## CH3OH(ads) → CH3O(ads) + H(ads) on Ir(111) with 1.9 nm⁻² of preadsorbed hexafluoroacetylacetonate, 1.61 nm² cell, hfac: hexafluoroacetylacetonate
optB88-vdW//rev-vdW-DF2 results
remark: the same calculation in rev-vdW-DF2 missed its lab check on clean surfaces' barriers; the barrier may be too high, as the path starts above the reactants' lowest state
activation energy from the adsorbed reactant: 1.10 eV
Ea of the reverse step, with the products adsorbed apart as the reference: 0.74 eV

## Pca21-phase Hf0.5Zr0.5O2 with magnesium on 3.12% of its cation sites, 1.56% of its O sites vacant to compensate and a further 1.56% vacant without compensation, stress-free, one quasi-random Zr16Hf15MgO62 cell, uniform polarization reversal with oxygen crossing the cation planes, through Pbcm
GGA-PBEsol results
remark: the same calculation in r2SCAN+rVV10 missed its lab check; real films switch at far lower fields
forward intrinsic coercive field (maximum-slope estimate from the switching path): 16.1 MV/cm
intrinsic coercive field from the maximum slope of the switching path, backward: 15.5 MV/cm